First-principles data

HgCd3TeSe3 (space group R3m) by hybrid DFT (HSE06) → CBM effective mass 0.08 m_0
intermetallic WRu$_{2}$Ga (space group P4/mmm, No. 123) by vdW-DF-cx → volume per atom 14.1 Å^3/atom
intermetallic PtPd$_{2}$Al (space group Fmmm, No. 69), +1% axial strain in the [100] direction by DFT (r2SCAN) → d$_{max}$ from Pd to its first coordination shell 3.061 Å, average strain perpendicular to the loading direction -0.464 %
Co2PtFe4 (space group I4mm) by EAM (force field) (remark: doubtful: it relaxed to a cell whose proportions differ from the given one's by over 8%) → bulk elastic modulus 203 GPa
intermetallic FeCu$_{2}$Co$_{2}$Pt$_{4}$ (space group Cm, No. 8) by DFT (PBEsol) → calculated E$_{gap}$ 0.00 eV
Co2PtAl4 (space group R-3m) by DFT (PBEsol) → lowest optical phonon frequency at Γ (imaginary shown as negative) 148.9 cm⁻¹
RbScS2 (space group P63/mmc), on the lattice of CsScS2 by DFT (r2SCAN) → average nearest-neighbor distance 2.841 Å, average of the 6 shortest interatomic distances from the Rb site 3.401 Å
Rb$_{2}$MgF$_{2}$I$_{2}$ (space group I4/mmm, No. 139) by DFT (r2SCAN) → volume per atom 26.8 Å^3/atom
intermetallic Ti$_{3}$Fe$_{2}$Pd (space group P4/mmm, No. 123) by DFT (r2SCAN) → bulk elastic modulus 189 GPa
tin arsenide Sn$_{3}$As$_{4}$ (space group P$\bar{4}$3m, No. 215), at 3 GPa by DFT (LDA) → lowest optical phonon frequency at Γ (imaginary shown as negative) 57.22 cm⁻¹
Mg2Ni (space group I4/mcm) by revTPSS (remark: doubtful: it includes the strain energy of another functional's geometry) → formation energy from the elements -0.10 eV atom⁻¹; vs experiment: Mg2Ni (P6222): formation enthalpy -51.9 kJ/mol, or -0.179 eV/atom
Cd3Zn3S2Se4 (space group Cm) by MACE-MPA-0 (machine-learned potential) (remark: without LO-TO splitting) → ω$_{max}$(Γ) 276 cm⁻¹
HgSbP (space group R3m) by DFT (PBEsol) → bulk elastic modulus 27 GPa
BaSrCrSnO$_{6}$ (space group F$\bar{4}$3m, No. 216) by DFT (r2SCAN) → magnetic moment 0.20 μB per atom
VTaSiC3 (space group P3m1) by PET-MAD-S 1.6 (machine-learned potential) → elastic stiffness constant C$_{44}$ 77.49 GPa, Hill-averaged Poisson ratio 0.290, longitudinal sound speed in the polycrystalline material 7.079 km/s, polycrystalline transverse sound velocity 3.848 km/s, Debye temperature from elastic wave velocities 558.9 K
Mg3Nb2O8 (space group C2/m), -1% uniaxial strain along [100] by DFT (r2SCAN) → photon energy at which the absorption coefficient reaches 10 μm⁻¹ 5.290 eV, R(589 nm) 11.43 %, real refractive index (589 nm) 2.022, extinction coefficient k at 589 nm 0.000, real refractive index (193 nm) 2.244, extinction coefficient k at 193 nm 1.022
chromium diarsenide (CrAs$_{2}$) (space group Pnnm, No. 58), AFM ↑↓↑↓ by HSE12s → calculated E$_{gap}$ 0.00 eV
Nb$_{3}$TeI$_{7}$ (space group P3m1, No. 156), +0.8% axial strain in the [11$\bar{2}$0] direction by PET-OMAD-S+D3(BJ) (machine-learned potential) → strain energy E$_{s}$ 0.473 meV per atom, uniaxial stress (tension positive) 0.661 GPa
cobalt nickel silicide CoNi$_{2}$Si$_{3}$ (space group P4/mmm, No. 123) by OFR2 → volume per atom 10.7 Å^3/atom
intermetallic LaIr$_{2}$Zn$_{2}$ (space group I4/mmm, No. 139) by DFT (PBEsol) → average DOS within approximately ±0.2 eV of the Fermi level 0.443 states/eV per atom
BaGa$_{2}$B$_{2}$Se$_{7}$ (space group R32, No. 155) by hybrid DFT (HSE06) → calculated minimum direct energy gap 2.106 eV
SnGe$_{3}$Se$_{3}$Te (space group Amm2, No. 38) by mBJ → photon energy at which the absorption coefficient reaches 10 μm⁻¹ 1.032 eV, R(589 nm) 64.84 %, real refractive index (589 nm) 5.141, extinction coefficient k at 589 nm 4.558, real refractive index (193 nm) 1.270, extinction coefficient k at 193 nm 1.930
Cd$_{5}$MgS$_{5}$Se (space group Cm, No. 8) by PET-OMat-S+D3(BJ) (machine-learned potential) → lowest optical phonon frequency at Γ (imaginary shown as negative) 36.85 cm⁻¹
Hf3Cu2AgS8 (space group R-3m) by PET-OMat-S (machine-learned potential) → elastic stiffness constant C$_{44}$ 8.29 GPa, Hill-averaged Poisson ratio 0.380, longitudinal sound speed in the polycrystalline material 4.093 km/s, polycrystalline transverse sound velocity 1.801 km/s, Debye temperature from elastic wave velocities 221.8 K